DFT results

Compound & Symmetry & System & Functional & Remark & Result \\
\hline
Ag₂Rh₂Pt₅ & #44 & - & PET-OMAD-S (machine-learned potential) & - & V/N 14.9 A^3/atom \\
La2FePd3As4 & C222 & Zn substituting for Pd (4-fold site), 1 in 9 & GGA-PBEsol & not the ground state; doubtful & net magnetic moment of the simulation cell (spin only) 6.014 Bohr magnetons \\
quadruple perovskite YFe₄Cu₃O₁₂ & #204 & iridium atom occupying an iron lattice site, 1 in 8 & vdW-DF2 & - & density of states N(E) averaged over approximately EF ± 0.4 eV 0.595 states/eV per atom; degree of spin polarisation around EF -34.49 %; net magnetic moment of the simulation cell (spin only) 7.843 Bohr magnetons; largest on-site spin moment 1.162 Bohr magnetons \\
SrPt₃P & #12 & - & HSE & doubtful: the cell's symmetry or starting geometry may have kept it from a lower structure & density of states N(E) averaged over approximately EF ± 0.4 eV 0.318 states/eV per atom \\
Mn2CoBi3S6 & C2/m & - & PET-OMat-S (machine-learned potential) & - & V/N 20.7 A^3/atom \\
Zr₅Se₄ & #87 & - & MACE-MPA-0 (machine-learned potential) & - & bulk modulus B 85 GPa \\
Ni3Ti-type TiPt₃ & - & - & GGA-PBEsol & - & density of states N(E) averaged over approximately EF ± 0.4 eV 0.557 states/eV per atom \\
Ta₂Ni₅ & #72 & (110) surface, 11.0 Å film & r²SCAN & - & surface formation energy 2.43 J/m^2 \\
CoTeI & Pmmn & sheet, 2 layers & LDA & - & density of states N(E) averaged over approximately EF ± 0.2 eV 0.476 states/eV per atom \\
WTe2 & P-6m2 & - & HSE & doubtful & average electron effective mass 0.41 m₀ \\
HfTa₂SiGe & #26 & - & r²SCAN & - & formation energy -0.58 eV/atom \\
Hf₂TaSnS₈ & #156 & neutral sulfur monovacancy (site 7 of 8), 48-atom cell, from the pure elements & rVV10 & - & formation enthalpy 4.21 eV \\
LaGaSe₂ & #6 & tellurium atom occupying a selenium lattice site (next to 1 Ga), 12.5% Te & HSE & - & calculated largest energy gap near the Fermi level 1.026 eV; calculated energy of the lowest unoccupied state relative to the highest occupied state 1.026 eV \\
CdAl₄As₄Se & #160 & - & HSE & - & calculated Eg^dir 2.342 eV \\
Cu₄Zn₃ & #148 & cadmium atom occupying a zinc lattice site, 1 in 12 & GGA-PBEsol & - & energy of substitution 0.47 eV \\
NbS₂ & #166 & - & r2SCAN+rVV10 & - & density of states N(E) averaged over approximately EF ± 0.2 eV 0.605 states/eV per atom; average vF 4.467 10⁵ m/s \\